First-principles data

Compound; Symmetry; Method; Remark; Mixing energy relative to SnSiTe3 and SnGeTe3 in the P-31m structure [meV/atom]
Sn2SiGeTe6; P31m; DFT-HSE06; doubtful: it includes the strain energy of another functional's geometry; 0.609